Cd<sub>2</sub>Sn<sub>2</sub>AsP<sub>3</sub> (#5) was studied in r2SCAN+rVV10, where its energy of formation equals -0.17 eV per atom. Ca<sub>3</sub>PdO<sub>4</sub> (#64) was studied in the Bethe-Salpeter equation (on r2SCAN's bands), where its binding energy of the lowest singlet exciton by the Bethe-Salpeter equation equals 1.079 eV, its height of the first bright exciton above the lowest singlet equals 656 meV, its separation of the lowest singlet from the first that isn't dark equals 656 meV, its total oscillator strength of the first bright exciton equals 2.42 per nm³, its best-polarised oscillator strength of the first bright exciton equals 7.2 per nm³ and its height of the lowest singlet exciton above the lowest triplet equals 416.6 meV. NaCu<sub>5</sub>V<sub>2</sub>S<sub>8</sub> (#111) was studied in r2SCAN, where its calculated least direct gap equals 1.32 eV. Within Boltzmann equation in r2SCAN+U+rVV10, MnZr2Cl6 (P-3m1) (temperature: 300) is found to have a mean width of the phonons, as a share of their frequency, at 300 K by the Boltzmann equation in r2SCAN+U of 1.40 % and a share of the lattice thermal conductivity that is tunnelling between modes at 300 K by the Boltzmann equation in r2SCAN+U of 1.00 %. NaVMoO<sub>6</sub> (#1) was studied in r2SCAN+rVV10, where its density equals 4.09 g/cm³ and its cohesive energy equals 5.53 eV/atom. Within Boltzmann equation in r2SCAN+rVV10, AuCu2AgDy4Sr4Te6Se6 (Pm) is found to have a share of the lattice thermal conductivity that is tunnelling between modes in r2SCAN with dispersion forces at 300 K of 30 %, a ratio of the best direction's lattice thermal conductivity to the worst's at 300 K by the Boltzmann equation in r2SCAN of 2.40, a lattice thermal conductivity in its worst direction at 300 K by the Boltzmann equation in r2SCAN of 0.41 W/(m K), a mean width of the phonons, as a share of their frequency, in r2SCAN with dispersion forces at 300 K of 4.7 % and a mean lattice thermal conductivity at 300 K by the Boltzmann equation in r2SCAN of 0.70 W/(m K). Ti<sub>3</sub>Ta<sub>7</sub> (#10) was studied in PBEsol, where its density equals 13.48 g/cm³, its energy above competing phases equals 41 meV/atom and its states at Fermi level equals 1.47 per eV per atom. Within r2SCAN+rVV10, the (011) surface plane of Cs<sub>4</sub>Te<sub>3</sub>S<sub>3</sub> (#4) is found to have a surface energy of 0.29 J/m².